Ag (110)/Sr₂Nb₂O₇ (010) interface by r2SCAN+rVV10 (remark: this method failed a lab check: work of separation) -> W_sep 0.725 J/m²
LaB₆ (111)/Al₄CO₄ (110) interface by r2SCAN+rVV10 (remark: this method failed a lab check: work of separation) -> W_sep 0.812 J/m²
Fm-3m Al(111) on Pmmm KAuO2(011), fit 2 by r2SCAN+rVV10 (remark: this method failed a lab check: work of separation) -> W_sep 3.70 J/m²
Na (100)/NbIr₃ (100) interface by r2SCAN+rVV10 -> W_sep 1.95 J/m², closest atomic contact across the interface 2.86 Å, junction contact potential -2.34 eV
Al (100)/LiF (100) interface by r2SCAN+rVV10 (remark: this method failed a lab check: work of separation) -> W_sep 0.295 J/m²
Ta₂Te₃ (201̄)/MgPd (110) interface by r2SCAN+rVV10 -> W_sep 0.990 J/m², closest atomic contact across the interface 2.77 Å, junction contact potential 0.651 eV
Fd-3m LaRh2(110) on F-43m TiPtGe(110) by r2SCAN+rVV10 (remark: this method failed a lab check: work of separation) -> W_sep 3.48 J/m²
Fd-3m Si(110) on F-43m GaP(110) by r2SCAN+rVV10 -> W_sep 2.81 J/m², closest atomic contact across the interface 2.28 Å, interfacial dipole 0.111 eV
Zr₅Ge₃ (101̄0)/ScAl₃C₃ (0001) interface by r2SCAN+rVV10 (remark: this method failed a lab check: work of separation) -> W_sep 2.95 J/m²
MnPt (001)/Ru (101̄0) interface, lattice match 3 by r2SCAN+rVV10 -> W_sep 4.68 J/m², closest atomic contact across the interface 2.54 Å, junction contact potential -0.200 eV
CaTiO₃ (010)/cubic ZnS (100) interface, lattice match 2 by r2SCAN+rVV10 -> W_sep 1.16 J/m², closest atomic contact across the interface 1.92 Å, interfacial dipole -2.37 eV
P63/mmc MnAs(10-10) on Fm-3m Cu(110), fit 4 by r2SCAN+rVV10 -> W_sep 2.06 J/m², closest atomic contact across the interface 2.39 Å, junction contact potential 0.349 eV